Simulation summary

polar Pca2_1 Hf<sub>0.5</sub>Zr<sub>0.5</sub>O<sub>2</sub>(001) slab between the N faces of two VN(111) electrodes shorted together, 8 cation planes thick, ordered alloy, rock-salt VN strained to fit the film, abrupt single-domain model, polarization counted from cubic fluorite by PBEsol on r2SCAN+rVV10 geometries (remark: not checked against measurements; an electrode reconstructed; sensitive to spin) → out-of-plane electric field in the film (negative if it opposes the polarization) 5.5 MV/cm
gas-phase dissociative ionization e⁻ + MoMeCl → MoMe⁺ + Cl + 2 e⁻ by PBE0-D3(BJ)//ωB97X-D3(BJ) (remark: not checked against measurements) → thermochemical threshold energy at 0 K 11.35 eV
gaseous Hf(OiPr)2, name: diisopropoxohafnium by binary-encounter-Bethe (BEB) theory on Hartree-Fock orbitals with an ωB97M-V threshold (remark: not checked against measurements; Hartree-Fock's electronic state may differ from DFT's) → peak total electron-impact ionization cross section 23.4 Å², electron energy at the peak of the ionization cross section 74 eV
3C-Ag, r2SCAN structure by PBEsol + Boltzmann transport with a constant relaxation time (remark: the same calculation in r2SCAN missed its lab check on Hall coefficients for a constant mean free path) → ordinary weak-field Hall coefficient at 295 K (negative if electron-like) -0.812 ×10⁻¹⁰ m³/C
Hf(NH)Cl4 adsorbed on Hf/N-terminated HfN(100) by rev-vdW-DF2 (remark: this method missed its lab check; the program warned about an electronic state) → formation energy (against Hf(s), HCl(g), NH3(g) and H2(g)) -11.06 eV
amorphous Si3N4 with 4.3 NH2 and 4.3 NH per nm², tetrakis(tert-butoxo)hafnium adsorbed on a full inhibitor layer of acetylacetone (enol) (bound by Hacac + NH2* → C5H7O2* + NH3; 3.4 per nm²), less one molecule per cell,, 1.16 nm² cell by r2SCAN+rVV10 (remark: not checked against measurements; crowded by its periodic images; one patch of a glass that a learned potential made; the slab has a lower form) → molecular adsorption energy (negative if bound) -1.44 eV
ruthenium substituted for silicon at the (011) twin boundary in C54-structured TiSi<sub>2</sub>, substituting for Si 2.0 Å from the boundary plane, one solute atom per 1.13 nm², with a the shortest axis and c the longest by DFT (r2SCAN) (remark: not checked against measurements) → segregation energy from a substitutional site in bulk TiSi2 (negative if bound) -0.35 eV
amorphous ternary oxide containing indium and zinc in a mole ratio of 1 to 5, O atom (bonded to 1 In and 2 Zn; to 1 In and 3 Zn without the defect; 2.94 Å from the defect) at an O vacancy (charge 0; the missing O was bonded to 1 In and 3 Zn; nearest metals Zn at 1.6 Å, Zn at 1.7 Å, In at 2.2 Å, Zn at 2.6 Å and Zn at 3.1 Å) by HSE06 on r2SCAN geometries (remark: such values missed their lab check; a learned potential made the glass) → quadrupole coupling C_Q of ¹⁷O 4.32 MHz
the reaction 2 Ni(CH2CHCH2)2(g) + 3 Al(CH3)3(g) → Ni2Al3(s) + 21/2 C2H2(g) + 13 H2(g) by ωB97M-V with measured sublimation enthalpies and rev-vdW-DF2's formation energy of the solid (remark: this method missed its lab check) → reaction enthalpy at 298 K 19.95 eV
amorphous ternary oxide containing indium and gallium in a mole ratio of 3 to 1, O atom (bonded to 2 In and 1 Ga; 3.88 Å from the defect) at an O vacancy (charge +2; the missing O was bonded to 2 In and 1 Ga; nearest metals In at 2.4 Å, In at 2.5 Å, Ga at 3.0 Å, In at 3.2 Å and Ga at 3.4 Å) by LAK on r2SCAN geometries (remark: such values missed their lab check; a learned potential made the glass) → quadrupole coupling C_Q of ¹⁷O 4.28 MHz
interstitial O in a-InGaZnO<sub>4</sub> at a reduced density of 4.75 g/cm³, at a site where it rests at charge 0 as a peroxide ion, with O bonded to Ga at 1.90 Å, In at 2.28 Å, and O bonded to Zn at 2.15 Å, In at 2.25 Å, In at 2.26 Å by DFT (r2SCAN) (remark: a learned potential made the glass; not checked against measurements, and a related check on crystals missed; a single hole may be bound too weakly; one site in one model) → transition level below conduction band (0/-1) 0.80 eV, transition level above valence band (0/-1) 0.70 eV
W (110), bare, reaction [CH2O]* + Mo(PhEt)2 → [CH2O]Mo(PhEt)* + PhEt (Mo(PhEt)2 = bis(ethylbenzene)molybdenum) at a full inhibitor layer of trimethoxy(propyl)silane (bound by Si(nPr)(OMe)3 → SiC5H13O2* + CH2O* + ½ H2; 2.0 per nm²), 1.48 nm² cell, gas at 10 Pa by transition-state theory on optB88-vdW//r2SCAN+rVV10 (remark: not checked against measurements; from a constrained structure, not a true saddle; the true top may be higher; with estimated vibrations) → log10 of the rate constant of the reaction from the adsorbed state in s⁻¹ (250 °C) -7.2
conversion of adsorbed CH<sub>3</sub>C(C)C(CH<sub>2</sub>)CH<sub>2</sub> and adsorbed oxygen into adsorbed CH<sub>3</sub>C(C)C(CH)CH<sub>2</sub> and adsorbed OH on Ru(10-15) by harmonic transition-state theory on r2SCAN+rVV10//rev-vdW-DF2 (remark: the same calculation in rev-vdW-DF2 missed its lab check on barriers; a much lower path may exist) → log10 of the forward rate constant in s⁻¹ (200 °C, per site at unit coverages) -7.5, log10 of the forward rate constant in s⁻¹ (300 °C, per site at unit coverages) -3.9, log10 of the forward rate constant in s⁻¹ (400 °C, per site at unit coverages) -1.4, log10 of the backward rate constant in s⁻¹ (300 °C, per site at unit coverages) -0.1
bare Rh(111) facet, reaction OMe* + H* → MeOH (ligand's removal by adsorbed hydrogen; following MeOH → OMe* + H*), 0.99 nm² cell by r2SCAN+rVV10 (remark: not checked against measurements; r2SCAN+rVV10's magnetism here may be an artefact) → activation barrier 1.09 eV, reverse barrier (from the adsorbed products) 0.88 eV
a shorted capacitor of wurtzite Al0.67Sc0.33N (0001) between Rh-ended RhAl(001) electrodes, 8 cation planes thick, ordered alloy with zigzag chains of the rarer cation, CsCl-type RhAl strained to fit the film, abrupt single-domain model, planes counted from the interface that the polarization points away from by r2SCAN+rVV10 (remark: not checked against measurements; the electrode is strained by up to 5.3%) → density of states at the Fermi level in cation plane 7 0.019 per eV per cation, density of states at the Fermi level in cation plane 8 0.053 per eV per cation
Cl(ads) on the Pd (111) facet, 1.7 Cl atoms/nm², most stable site by rev-vdW-DF2 → vibrational frequency of Cl in the fixed host (lowest of three modes) 119 cm⁻¹, vibrational frequency of Cl in the fixed host (middle of three modes) 124 cm⁻¹, vibrational frequency of Cl in the fixed host (highest of three modes) 216 cm⁻¹
tetragonal TiBaO<sub>3</sub>, Na<sub>Ba</sub> by DFT (r2SCAN) (remark: the perfect host is probably unstable at 0 K) → Bader charge of the Na atom (defect charge +1) 0.90 e, Bader charge of the Na atom (defect charge -1) 0.90 e
the gas-phase dissociative ionization e⁻ + GaF3(thf) → GaF2(thf) + F⁺ + 2 e⁻, thf: tetrahydrofuran by ωB97M-V//ωB97X-D3(BJ) (remark: not checked against measurements) → thermochemical threshold energy at 0 K 22.98 eV
isolated neutral In–La atom pair, lowest electronic state found, relative to the separate atoms by scalar-relativistic LDA (remark: not checked against measurements) → interaction energy (0.35 Å apart) 9879.3 eV, interaction energy (0.4 Å apart) 6891.2 eV, interaction energy (0.45 Å apart) 4931.3 eV, interaction energy (0.5 Å apart) 3619.6 eV, interaction energy (0.6 Å apart) 1993.1 eV, interaction energy (0.7 Å apart) 1172.6 eV
atomic H adsorbed on chlorinated monoclinic HfO2(-111), with 2.3 terminal Cl and 6.9 bridging Cl per nm², coverage 0.76 per nm² by RPBE-D3//r2SCAN+rVV10 (remark: not checked against measurements) → adsorption energy (negative if bound) -1.05 eV, adsorption energy (against half a free H2 molecule) 1.24 eV
one Ag atom on free-standing monolayer 1H-WSe2 with O in place of one Se of the upper face, where it lands from above, in a periodic sheet of 81 atoms by HSE06+rVV10 on r2SCAN+rVV10 geometries → highest filled level relative to the vacuum (on the atom's side) -4.39 eV, lowest empty level relative to the vacuum (on the atom's side) -3.62 eV
gas-phase reaction Mg(iPrCp)2 → Mg(iPrCp) + iPrCp by ωB97M-V//PBE0-D3(BJ) (remark: not checked against measurements) → bond dissociation enthalpy at 298 K 344.8 kJ/mol, Gibbs energy of reaction at 298 K and 1 bar 280 kJ/mol, Gibbs energy of reaction at 500 K and 1 bar 233 kJ/mol, Gibbs energy of reaction at 700 K and 1 bar 186 kJ/mol
second intermediate in the aqueous cleavage of the Si-O bond of Si(CH=CH2)(OH)2-OSiH3 (a cluster model of a low-k film or a silane's monolayer) by HF with H3O⁺, 3 further explicit waters, etchant at 1 mol/L, its parts already together, associative path; at this point: adduct by ωB97M-V/SMD//B3LYP-D4 → Si-O Wiberg bond order (bond to the leaving group) 0.35, intrinsic atomic orbital charge on the central Si 1.81 e, intrinsic atomic orbital charge on the leaving O -0.85 e, Si-F Wiberg bond order (new bond) 0.52
gas-phase reaction SnF2(OH)2 → SnF(OH)2 + F by ωB97M-V//PBE0-D3(BJ) → bond dissociation enthalpy at 298 K 460.2 kJ/mol, Gibbs energy of reaction at 298 K and 1 bar 419 kJ/mol, Gibbs energy of reaction at 500 K and 1 bar 390 kJ/mol, Gibbs energy of reaction at 700 K and 1 bar 362 kJ/mol
Ga–As bond cleavage in Ga(OH)<sub>2</sub>(H<sub>2</sub>O)-AsH<sub>2</sub> (a cluster model of GaAs) by H<sub>3</sub>PO<sub>4</sub> in aqueous solution, 2 further explicit waters, etchant at 1 mol/L, a path on which the metal first binds the new group by ωB97M-V/SMD//B3LYP-D4 (remark: this method missed its lab check; includes the metal's uptake of water; the metal may hold too few waters) → Gibbs energy of the reactant complex relative to the separated reactants (25 °C) -21.5 kJ/mol, Gibbs energy of the first transition state relative to the separated reactants (Ga-O forms, 25 °C) 10.6 kJ/mol, Gibbs energy of the first intermediate relative to the separated reactants (with the bond whole and a new group other than water on the metal, 25 °C) -33.3 kJ/mol, Gibbs energy of the second transition state relative to the separated reactants (2 H transfers, 25 °C) 36.7 kJ/mol, Gibbs energy of the second intermediate relative to the separated reactants (with the bond whole and a new group other than water on the metal, 25 °C) -10.8 kJ/mol, Gibbs energy of the product complex relative to the separated reactants (25 °C) -15.7 kJ/mol
amorphous ternary oxide containing indium and gallium in a mole ratio of 1 to 1, O atom (neighbours Ga at 1.86 Å (which has 4 O), In at 2.11 Å (5 O), In at 2.17 Å (5 O)), defect-free, quenched sample 2, 1 eV broadening, energy scale calibrated to ZnO's measured peak by r2SCAN with half a core hole (remark: not checked against measurements; a learned potential made the glass) → peak cross-section of the O K-edge absorption (1st of 3 peaks) 0.93 Mb, peak cross-section of the O K-edge absorption (2nd of 3 peaks) 1.02 Mb, peak cross-section of the O K-edge absorption (3rd of 3 peaks) 0.44 Mb
polar orthorhombic (Pca21) Hf0.5Zr0.5O2 with Sc on 6.25% of the cation sites and compensating vacancies on 1.56% of the O sites, (111) film at +3% biaxial strain, one quasi-random Hf15Zr15Sc2O63 cell, uniform polarization reversal with oxygen crossing the cation planes, through Pbcm by r2SCAN+rVV10 (remark: this method missed its lab check; real films switch at far lower fields) → intrinsic coercive field from the path's steepest slope (forward) 17.3 MV/cm, intrinsic coercive field from the path's steepest slope (backward) 17.8 MV/cm
charge-compensated Ga/Sc co-doped polar orthorhombic ZrO<sub>2</sub> (Pca2_1) with Ga on 3.12% and Sc on 3.12% of cation sites and vacancies on 1.56% of O sites, stress-free, one quasi-random Zr30GaScO63 cell, lowest unconstrained path found for polarization reversal in 32 formula units by DFT (r2SCAN) (remark: not checked against measurements) → switching barrier 28.6 meV per formula unit
BN in #216, B<sub>i</sub>, charge 0, spin 1/2, about C2v symmetry, nucleus: B with 4 N at 1.52 to 1.57 Å, 3.55 Å from the atom with the most spin, mean of 4 alike by r2SCAN on HSE06 geometries → quadrupole coupling eQVzz/h of ¹¹B 0.27 MHz, net spin on the atom (in its Voronoi cell) 0.005 electrons
gas-phase dissociation PCl2(NHtBu) → PCl2 + NHtBu by ωB97M-V//ωB97X-D3(BJ) (remark: not checked against measurements) → bond dissociation energy at 0 K 3.35 eV
fifth transition state in the aqueous oxidation of the Ga-As bond of GaCl2(H2O)-AsH2 (a cluster model of GaAs) by Br2, 3 further explicit waters, etchant at 1 mol/L, multistep oxidation; at this point: H transfer by ωB97M-V/SMD//B3LYP-D4 → Ga-As Wiberg bond order (bond to the leaving group) 0.60, intrinsic atomic orbital charge on the central Ga 0.71 e, intrinsic atomic orbital charge on the leaving As 0.79 e
polar orthorhombic (Pca21) Hf0.5Zr0.5O2 with Ga on 6.25% of the cation sites and compensating vacancies on 1.56% of the O sites, (001) film at -1% biaxial strain, one quasi-random Hf15Zr15Ga2O63 cell, uniform polarization reversal through the tetragonal structure by DFT (LDA) (remark: the same calculation in r2SCAN+rVV10 missed its lab check; real films switch at far lower fields) → intrinsic coercive field from the path's steepest slope (forward) 8.8 MV/cm, intrinsic coercive field from the path's steepest slope (backward) 5.4 MV/cm